CdSb6S8I4 (space group P-1) by HSE06 → calculated Eg^dir 2.25 eV, calculated E_gap with SO coupling 2.00 eV, calculated smallest direct gap including spin–orbit coupling (SOC) 2.08 eV
GaPSe4 (space group P222) by HSE06 → calculated Eg^dir 2.57 eV, calculated E_gap with SO coupling 2.52 eV
P4N3Cl11 (space group R3) by r2SCAN+rVV10 → calculated Eg^dir 3.42 eV
C14H14Cl2CuN2O (space group P2_1) by HSE06 → calculated Eg^dir 3.31 eV
C3H9SBr (space group P21/m) by r2SCAN+rVV10 → calculated Eg^dir 4.64 eV
KHgSbBr6 (space group P312) by HSE06 → calculated Eg^dir 3.26 eV, calculated E_gap with SO coupling 2.76 eV, calculated smallest direct gap including spin–orbit coupling (SOC) 3.20 eV
Pb4P6N12S (space group I-43m) by HSE06 → calculated Eg^dir 3.29 eV, calculated E_gap with SO coupling 2.94 eV, calculated smallest direct gap including spin–orbit coupling (SOC) 3.10 eV
Zn3Al2Te6 (space group R3) by HSE06 → calculated Eg^dir 2.53 eV, calculated E_gap with SO coupling 2.26 eV, calculated smallest direct gap including spin–orbit coupling (SOC) 2.28 eV